β-Si3N4(0001) with 6.0 NH2 and 6.0 NH per nm², band of the symmetric N-H stretch of hydrogen-bonded NH2 bonded to Si (one mode per cell) at the reacting site after the step N-H* + MoCl5 → N-MoCl4* + HCl, 1.5 nm² cell / PBEsol (remark: the product may have lower forms) / mean length of the stretching bonds 1.028 Å